DFT results

Formula  Functional  Remark  Result
Ti/Cu(110) (single adatom, 1.5% biaxial tensile strain)  transition-state theory on RPBE with r²SCAN+rVV10's prefactor  not checked against measurements; the adatom is metastable, as it's lower once it enters or rearranges the surface  k_hop per path along the easiest direction (T = 25 °C) 2.9e+09 s⁻¹; k_hop per path along the easiest direction (T = 100 °C) 1.1e+10 s⁻¹; k_hop per path along the easiest direction (T = 250 °C) 5.4e+10 s⁻¹
isolated antimony atom adsorbed on the graphene basal plane  transition-state theory on r²SCAN+rVV10  this method missed its lab check on barriers; a barrier under about 0.01 eV isn't resolved; the prefactor is assumed, and may be tenfold off; only a scale, as the barrier is under 3 kT  k_hop per path along the easiest direction (T = 25 °C) 6.2e+12 s⁻¹; k_hop per path along the easiest direction (T = 100 °C) 7.8e+12 s⁻¹; k_hop per path along the easiest direction (T = 250 °C) 1.1e+13 s⁻¹; k_hop per path along the easiest direction (T = 400 °C) 1.4e+13 s⁻¹
a single W adatom on Mo(110) with Zr in a quarter of its top layer  transition-state theory on r²SCAN+rVV10  not checked against measurements; the added element's arrangement is assumed  k_hop per path along the easiest direction (T = 25 °C) 3e-25 s⁻¹; k_hop per path along the easiest direction (T = 100 °C) 8.2e-18 s⁻¹; k_hop per path along the easiest direction (T = 250 °C) 2.4e-09 s⁻¹; k_hop per path along the easiest direction (T = 400 °C) 0.00012 s⁻¹